DFT results

Compound	Space group	System	Theory	Remark	Formation energy per atom [eV/atom]	lab value
CaInGe	P-62m	-	GGA-PBEsol	-	-0.5	-
Zr2CN	P4/mmm	-	GGA-PBE	-	-1.4	-
La2CuHfS6	Fm-3m	-	GGA-PBEsol	-	-1.4	-
InGaAlN3	P3m1	-	PET-OMat-S (machine-learned potential)	-	-0.6	-
14H-SiC	-	-	GGA-PBEsol	-	-0.3	SiC (3C, F-43m): formation enthalpy = -0.347 eV/atom (300 K)
SnCdSe2	-	sheet	GGA-PBEsol	doubtful: it includes the strain energy of another functional's geometry	-0.3	-
MgSnSSe	Pmm2	-	PET-OMAD-S (machine-learned potential)	-	-0.8	-
In4GaNAs4	I-4m2	-	GGA-PBEsol	-	-0.1	-